Computed values

| Formula | System | Method | Remark | Oxygen-17 quadrupolar coupling C_Q [MHz] | Electric-field-gradient (EFG) asymmetry η |
|---|---|---|---|---|---|
| low-density a-InGaZnO4 model with ρ = 5.24 g·cm⁻³ | O atom (bonded to 2 Ga and 1 Zn; 2.69 Å from the defect) at an O vacancy holding one H (charge -1; as H on metal; the missing O was bonded to 1 In, 2 Ga and 1 Zn; nearest metals Zn at 1.6 Å, In at 2.0 Å, Ga at 2.3 Å, In at 3.2 Å and Ga at 3.4 Å) | r2SCAN meta-GGA | such values missed their lab check; a learned potential made the glass; it may ionize in a larger cell; metals trap two of the electrons, and in HSE06 such forms are almost never as stable as charge +1 | 4.65 | 0.39 |